First-principles data

| crystal | symmetry | system | functional | remark | result |
|---|---|---|---|---|---|
| zinc blende AlN with Ca on 12.5% of the cation sites and Hf on 12.5% of the cation sites | - | stress-free, one quasi-random Al36Ca6Hf6N48 cell | DFT (PBEsol) | not checked against measurements | energy relative to the wurtzite phase 69.4 meV per formula unit |
| reaction Ge(GeH3)F2-GeH3 + HF2⁻ (Ge-Ge cleavage, aqueous, Ge cluster model) | - | 3 added explicit waters, c(etchant) = 1 mol/L, along the associative path | ωB97M-V/C-PCM//B3LYP-D4 | this method missed its lab check; the change with temperature is unreliable; the vibrations don't confirm a saddle; B3LYP-D4 and ωB97M-V disagree, so the saddle may be misplaced; ωB97M-V's barriers for Ge and SiGe are far above those from measured etch rates | log10 of the Eyring rate per bond in s⁻¹ (80 °C, 1 mol/L of etchant) -6.6 |
| bare NiSi(010), in the setting Pnma, whose b is the shortest axis | - | C atom (bonded to 3 H and In; one of 2 alike) of intact adsorbed InMe3, coverage 0.89 per nm² | r2SCAN+rVV10 | the thin slab distorts; the surface is metastable, as it has a lower form; partly dissociated, with a bond stretched by over 18%; at best metastable, as a reacted form is lower | bond length C-H 1.09 Å; bond length C-In 2.16 Å; height above the adsorbate-free surface's top heavy atom 3.5 Å |
| Zr3Pd4 | R-3, no. 148 | DFT-r2SCAN optimised crystal structure | LAK + Boltzmann transport with a constant mean free path | the same calculation in r2SCAN missed its lab check; a component's sign depends on the scattering that is assumed | ordinary weak-field Hall coefficient at 295 K (negative if electron-like) (field along a) 4.52 ×10⁻¹⁰ m³/C; ordinary weak-field Hall coefficient at 295 K (negative if electron-like) (field along c) 3.73 ×10⁻¹⁰ m³/C; ordinary weak-field Hall coefficient at 295 K (negative if electron-like) (averaged over directions) 4.26 ×10⁻¹⁰ m³/C |
| TaN | P-6m2, no. 187 | WC-type phase, under pure shear stress on (10-10) along [-12-10] | r2SCAN meta-GGA | - | strain normal to the plane (at 21% shear strain) 3.3 %; strain normal to the plane (at 24.5% shear strain) 4.3 %; strain normal to the plane (at 28% shear strain) 5.3 %; strain normal to the plane (at 31.5% shear strain) 6.3 % |
| H-covered In0.5Ga0.5P(001)-2×2 | - | band of the P-H stretch of PH bonded to Ga, In and P (one mode per cell) at the reacting site before the step PH3(g) + H* → PH2* + H2(g) (at a surface P atom; with one H on each dimer), 1.3 nm² surface cell | DFT (PBEsol) | - | mean length of the stretching bonds 1.428 Å |
| B20 PdAl | - | DFT-r2SCAN optimised crystal structure | r2SCAN with spin–orbit coupling + Boltzmann transport with a constant relaxation time | the same calculation in r2SCAN missed its lab check on Hall coefficients for a constant mean free path | ordinary weak-field Hall coefficient at 295 K (negative if electron-like) 2.27 ×10⁻¹⁰ m³/C |
| HBr adsorbed on bare Ta(110) | - | coverage 0.81 per nm², reacted: split into Br (on Ta) and H (on Ta), 1 Br-H bond opened | r2SCAN+rVV10 | this method missed its lab check; other products may be lower | reactive adsorption energy from the gas (negative if exothermic) -4.16 eV |
| CCHC(a) → CHC(a) + C(a) on the ruthenium (10-11) surface | - | - | rev-vdW-DF2 | this method missed its lab check | activation barrier from the adsorbed reactant 0.31 eV |
| Si0.5Ge0.5(100), with OH on each dimer's Si and H on its Ge, on alternate sides of the row | - | etch step (*Ge)(*GeH)(*Si)Si(OH) + HF(g) + H2O(g) → (*GeH)(*Si)SiF(OH) + *GeH + H2O(g) (HF breaking the Si-Ge back bond, with H2O as the proton's relay), at the Si that starts bonded to O at 1.66, Si at 2.36, Ge at 2.39 and Ge at 2.47 Å, whose 2.39 Å bond breaks, 1.22 nm² cell | rev-vdW-DF2//r2SCAN+rVV10 | r2SCAN+rVV10 missed its lab check on barriers; one random arrangement of the alloy | activation barrier (from the adsorbed state) 1.77 eV; transition-state energy (relative to the separated reactants) 0.56 eV; reverse barrier (from the adsorbed products) 1.60 eV |
| Ir(111) surface with a 1/4 ML (2×2) oxygen overlayer in fcc hollow sites | - | surface Ir atom (bonded to H and 9 Ir, and to C of the adsorbate; 1.1 Å below the adsorbate-free surface's top heavy atom) beside reacted Ta(NMe2)5 (split into C10H28N5Ta (on Ir and O) and 2 × H (on Ir)), adsorbed at a surface density of 0.98 × 10¹⁴ per cm² | r2SCAN ΔSCF on r2SCAN+rVV10 geometries | its lab check passed, but had no case like this; other products may be lower | core-level Ir 4f7/2 binding energy (from the Fermi level, calibrated to one measured line) 60.25 eV; core-level Ir 4f7/2 binding-energy shift (relative to the substrate's own line) -0.56 eV; initial-state part of the Ir 4f7/2 shift (relative to the substrate's own line) -0.69 eV; final-state (screening) part of the Ir 4f7/2 shift (relative to the substrate's own line) 0.13 eV |
| adsorbed NH on the Si-terminated (011) facet of PtSi (axes chosen so that b < a < c) | - | - | RPBE//rev-vdW-DF2 | the same calculation in rev-vdW-DF2 missed its lab check; the surface itself rearranges | formation energy (against NH3(g) and H2(g)) 0.57 eV |
| the gas-phase dissociation AgCl(CO) → Ag(CO) + Cl | - | - | CCSD(T)//ωB97X-D3(BJ) | not checked against measurements | bond dissociation energy at 0 K 4.23 eV |
| isolated neutral Se–Cs atom pair | - | lowest-lying state found, measured from the free-atom dissociation limit | scalar-relativistic CCSD(T) | not checked against measurements | interaction energy (2.2 Å apart) 0.873 eV; interaction energy (2.4 Å apart) -0.924 eV; interaction energy (2.6 Å apart) -1.826 eV |
| hydroxylated wurtzite ZnO(0001), with 5.6 bridging OH per nm² | - | inhibitor layer of (dimethylamino)trimethylsilane (bound by SiMe3(NMe2) + H* → SiC3H9* + C2H7N), 1.44 nm² cell | optB88-vdW//r2SCAN+rVV10 | r2SCAN+rVV10 missed its lab check on layers' densities and losses; this layer may not form | saturation coverage (until sites run out or further molecules gain over 0.5 eV less than the first) 2.8 molecules per nm² |
| SiH2OH adsorbate on Mo(110) | - | - | RPBE//rev-vdW-DF2 | the same calculation in rev-vdW-DF2 missed its lab check; some starts fell apart, so it may be short-lived | formation energy (against H2O(g), SiH4(g) and H2(g)) -2.18 eV |
| magnesium-doped HfO2 in the polar Pca2_1 phase, Mg on 3.12% of cation sites with compensating V_O on 1.56% of O sites | - | (111) film, -2% biaxial strain, one Hf31MgO63 SQS, lowest-barrier unconstrained switching path found, 32 f.u. | HSE06 on r2SCAN+rVV10 geometries | - | computed band gap (at the transition state) 5.48 eV |
| Mo(NtBu)2(NMe2)2 adsorbed on amorphous SiO2 with 4.1 F per nm² | - | molecular adsorbate, areal density 0.69 nm⁻² | ωB97M-V//r2SCAN+rVV10 | not checked against measurements; one small patch, and a learned potential made the glass; the surface is metastable, as it has a lower form | adsorption energy (negative if bound) -1.08 eV |
| atomic I adsorbed on Al-terminated γ-TiAl(110) | - | - | detailed balance with unit sticking on rev-vdW-DF2 | this method missed its lab check on binding energies | log10 of the desorption rate constant in s⁻¹ (200 °C) -13.3; log10 of the desorption rate constant in s⁻¹ (300 °C) -8.6; log10 of the desorption rate constant in s⁻¹ (400 °C) -5.3 |
| amorphous InGaZnO4 | - | Zn atom (bonded to 3 O and 1 H; to 4 O without the defect; 1.85 Å from the defect) at an O vacancy holding one H (charge +1; as H on metal; the missing O was bonded to 2 Ga and 1 Zn; nearest metals Ga at 1.8 Å, Zn at 2.0 Å, Ga at 2.8 Å, Zn at 3.2 Å and In at 3.3 Å) | HSE06 on r2SCAN geometries | such values missed their lab check; a learned potential made the glass | quadrupole coupling C_Q of ⁶⁷Zn -32.2 MHz |
| one K atom on free-standing graphene with a single C vacancy | - | where it lands | r2SCAN+rVV10 | this method missed its lab check | distance from the sheet's mid-plane 2.45 Å |
| TiSi2 | Fddd, no. 70 | antisite disorder, degree of long-range order η = 0.51, 1 for perfect order, 0 for a random alloy | DFT (PBEsol) | the lattice partly rebuilt itself on relaxing; a cell changed shape, which a film might not allow; not fully relaxed | density 3.95 g/cm³; volume change from the perfect crystal with as many sites (uncertain by 0.5 points or more) 5.8 % |
| β-Ga2O3 | C2/m | Pd on Ga's site, on the 4i site with 6 O neighbours at a mean 2.00 Å | r2SCAN meta-GGA | this charge state isn't settled | distance from the Pd atom to its nearest neighbour, O (charge +1) 1.99 Å; displacement of the Pd atom from the lattice site (charge +1) 0.08 Å; distance from the Pd atom to its nearest neighbour, O (charge 0) 2.00 Å; displacement of the Pd atom from the lattice site (charge 0) 0.06 Å; distance from the Pd atom to its nearest neighbour, O (charge -1) 2.13 Å; displacement of the Pd atom from the lattice site (charge -1) 0.03 Å |
| O at the Rh/TiN coincidence phase boundary with (111) planes facing each other and N-terminated TiN | - | lowest-energy interstitial site, 1 solute per 1.00 nm², 16:13 surface-cell coincidence, twist 13.9°, TiN strain -0.4% and -0.4% | r2SCAN meta-GGA | not checked against measurements; an idealized interface, with no sites tried inside the TiN | segregation energy from an interstitial site in bulk Rh (negative if bound) -0.22 eV |